Simulation summary

BaUTiO<sub>6</sub>(100) surface in P2<sub>1</sub>/c, #14, Ba-terminated, with O beneath, from the bulk band edges; r²SCAN; CBM depth below vacuum: 3.30 eV
Ba5Cd2Sb4O2 in C2/m, (001) surface, ending in Cd over Sb, from the bulk band edges; HSE; CBM depth below vacuum: 3.55 eV
double perovskite Ba2NiMoO6 in Fm-3m, (100) surface, ending in O over 2 Ba, from the bulk band edges; r2SCAN+U; CBM depth below vacuum: 1.41 eV
Sr<sub>4</sub>IrO<sub>6</sub>(10-11) surface in R-3c, #167, Sr-terminated, with 2 O beneath, from the bulk band edges; HSE; CBM depth below vacuum: 2.45 eV
NaBeAs(11-24) surface in P6<sub>3</sub>/mmc, #194, NaBeAs-terminated, with NaBeAs beneath, from the bulk band edges; r²SCAN; CBM depth below vacuum: 2.80 eV
cubic double perovskite Sr<sub>2</sub>GaSbO<sub>6</sub>(100) surface, Sr<sub>2</sub>O<sub>2</sub>-terminated, with GaSbO<sub>4</sub> beneath, from the bulk band edges; r²SCAN; CBM depth below vacuum: 2.38 eV
Cd3ZnS4 in P-43m, (100) surface, ending in half a plane of Cd over 2 S, from the bulk band edges; r²SCAN; CBM depth below vacuum: 4.02 eV
MgZnSn2As4 in I-4, (110) surface, ending in ZnSnAs2 over As, from the bulk band edges; r2SCAN+rVV10; CBM depth below vacuum: 4.69 eV
Sr<sub>2</sub>Ga<sub>2</sub>S<sub>5</sub>(001) surface in Pbca, #61, S-terminated, with Sr beneath, from the bulk band edges; r²SCAN; CBM depth below vacuum: 1.97 eV
YSc<sub>3</sub>O<sub>6</sub>(001) surface in P2<sub>1</sub>/m, #11, O-terminated, with ScO beneath, from the bulk band edges; HSE; CBM depth below vacuum: 2.18 eV
Sm<sub>3</sub>InS<sub>6</sub>(010) surface in Pnnm, #58, Sm-terminated, with S and S beneath, from the bulk band edges; r²SCAN (remark: 4f levels left out); CBM depth below vacuum: 3.78 eV
K<sub>2</sub>MnS<sub>2</sub>(110) surface in Ibam, #72, K-terminated, with S beneath, from the bulk band edges; HSE; CBM depth below vacuum: -0.52 eV
Cu<sub>2</sub>Nb<sub>8</sub>O<sub>21</sub>(100) surface in C2/m, #12, Nb-terminated, with 2 O beneath, from the bulk band edges; r²SCAN; CBM depth below vacuum: 3.69 eV
orthorhombic La<sub>2</sub>CuO<sub>4</sub>(001) surface, terminated by a half-occupied layer of O, with O beneath, from the bulk band edges; HSE; CBM depth below vacuum: 2.31 eV
BaYCuSe<sub>3</sub>(010) surface in Cmcm, #63, terminated by a half-occupied layer of Ba, with a half-occupied layer of Ba and 2 Se beneath, from the bulk band edges; r2SCAN+rVV10; CBM depth below vacuum: 1.04 eV
Rb2AgVS4 in Fddd, (001) surface, ending in Rb over 2 S, from the bulk band edges; HSE; CBM depth below vacuum: 2.63 eV
chalcopyrite CuAlTe<sub>2</sub>(101) surface, Cu-terminated, with Te beneath, from the bulk band edges; r2SCAN+rVV10; CBM depth below vacuum: 3.21 eV
beta-MgSO<sub>4</sub>(021) surface, terminated by 0.5 O (out of MgSO<sub>2</sub>), with a half-occupied layer of O, a half-occupied layer of O, MgSO<sub>1.5</sub> (out of MgSO<sub>2</sub>) and O beneath, from the bulk band edges; HSE; CBM depth below vacuum: 1.35 eV
CsUO2(SeO3)Cl in P21/c, (011) surface, ending in Cl over O, from the bulk band edges; r²SCAN; CBM depth below vacuum: 4.88 eV
CaAl2Si2-type BaMg<sub>2</sub>As<sub>2</sub>(10-10) surface, terminated by a half-occupied layer of Ba, with MgAs beneath, from the bulk band edges; HSE; CBM depth below vacuum: 1.47 eV
BaAl<sub>2</sub>O(BO<sub>3</sub>)<sub>2</sub>(0001) surface in R32, #155, terminated by a half-occupied layer of Ba, with O<sub>3</sub>B beneath, from the bulk band edges; HSE; CBM depth below vacuum: -1.17 eV
Cu<sub>3</sub>VTe<sub>3</sub>S(11-20) surface in R3m, #160, terminated by Te (out of CuTe), with Cu (out of CuTe) and CuVTeS beneath, from the bulk band edges; HSE; CBM depth below vacuum: 3.59 eV
Bi6IrO12 in R-3, (11-20) surface, ending in Bi over O and BiO, from the bulk band edges; HSE; CBM depth below vacuum: 3.69 eV
MgZn<sub>2</sub>BeO<sub>4</sub>(110) surface in I-42m, #121, MgBeO<sub>2</sub>-terminated, with O beneath, from the bulk band edges; HSE; CBM depth below vacuum: 2.83 eV